Computed values

Formula & Space group & Case & Method & Result \\
\hline
AgTl$_{4}$AlSe$_{8}$ & P$\bar{4}$2m & - & DFT (PBEsol) & bulk modulus 27 GPa \\
AlLa2 & P4/mmm & - & r2SCAN+D3(BJ) & volume 30.0 Å³ per atom \\
CsTaOBr3Cl & P1 & - & r2SCAN meta-GGA & static dielectric constant 6.9 \\
WFe$_{3}$Si$_{2}$ & P4/mmm & -0.75% uniaxial strain along [100] & HSE06 hybrid DFT & volume 10.8 Å³ per atom \\